Td-IrNbTe$_{4}$, r2SCAN structure, axes a < b < c by PBEsol + Boltzmann transport with a constant mean free path (remark: not checked against measurements; without dispersion, so weakly bound layers or chains may lie too far apart) => transverse orbital magnetoresistance Δρ/ρ at Bλ = 100 T nm (averaged over three axes) 4.0 %, transverse orbital magnetoresistance Δρ/ρ at Bλ = 1000 T nm (averaged over three axes) 110 %, three-axis-averaged longitudinal orbital magnetoresistance at Bλ = 100 T·nm 1.2 %, three-axis-averaged longitudinal orbital magnetoresistance at Bλ = 1000 T·nm 11 %